Calculated properties

At the r²SCAN+rVV10 level, C12H14N2O2S4 (P2_1/c, No. 14) shows a m_e* of 2.10 mₑ.
At the r²SCAN+rVV10 level, Rb2(N3)Br (P4/mbm) shows a m_e* of 0.76 mₑ.
At the r²SCAN+rVV10 level, Cs2PaSe6Y2 (C2/m, No. 12) shows a m_e* of 1.70 mₑ.
According to r2SCAN, AgNa2O7P2 (C2/c, No. 15) has a m_e* of 38.00 mₑ.
At the r²SCAN+U level, NiO7P2 (P-1, No. 2) shows a m_e* of 3.50 mₑ.
According to r²SCAN+rVV10, Cs3Pr2S6Tm (C2/m, No. 12) has a m_e* of 0.51 mₑ.
At the r2SCAN level, La2O6PuRb3 (C2/m, No. 12) shows a m_e* of 0.88 mₑ.
At the r2SCAN level, As2CdCe2O2Zn (P-4m2, No. 115) shows a m_e* of 0.55 mₑ.